r²SCAN+rVV10 with HSE06 band edges run on Ga2SbSe4 (P4/nnc), Se vacancy (VSe), growth conditions giving the lowest defect formation energy finished: E_f(q = -4, E_F = E_VBM) = 9.30 eV
r²SCAN with HSE06 band edges run on Bi3In5S12 (C2/m), S interstitial (S_i), growth conditions giving the lowest defect formation energy (remark: further charges may be stable) finished: E_f(q = -2, E_F = E_VBM) = 5.36 eV
r²SCAN+rVV10 with HSE06 band edges run on Ba3InSe4Br (I4/mcm), La at the Ba position (LaBa), lattice site 8h, frac. coords 0.15 0.65 0, in the growth limit where the defect forms most readily finished: E_f(q = +1, E_F = E_VBM) = -1.26 eV, E_f(q = -1, E_F = E_VBM) = 4.06 eV
r²SCAN+rVV10 with HSE06 band edges run on BaTe (P6_3/mmc), interstitial Li atom (Li_i), growth conditions giving the lowest defect formation energy finished: E_f(q = +1, E_F = E_VBM) = -0.81 eV